yttrium telluride Y<sub>2</sub>Te<sub>5</sub> [Cmcm]
functional: r²SCAN+rVV10
calculated density: 6.55 g cm⁻³
energy relative to the most stable decomposition products: 12 meV per atom
cohesive energy: 4.24 eV/atom
electronic DOS g(E<sub>F</sub>): 0.16 per eV per atom

scandium hafnium nitride Sc<sub>3</sub>Hf<sub>4</sub>N<sub>8</sub> [C2/m]
functional: DFT-r2SCAN
calculated density: 8.77 g cm⁻³
energy relative to the most stable decomposition products: 79 meV per atom
cohesive energy: 7.02 eV/atom
electronic DOS g(E<sub>F</sub>): 0.11 per eV per atom

calcium bismuth oxide Ca<sub>4</sub>Bi<sub>2</sub>O<sub>9</sub> [P-3c1]
functional: DFT-r2SCAN
calculated density: 5.53 g cm⁻³
energy relative to the most stable decomposition products: 7 meV per atom
cohesive energy: 4.82 eV/atom

Rh2TaGa [I4/mmm]
functional: DFT-r2SCAN
calculated density: 12.93 g cm⁻³
energy relative to the most stable decomposition products: -49 meV per atom
cohesive energy: 6.11 eV/atom
electronic DOS g(E<sub>F</sub>): 0.28 per eV per atom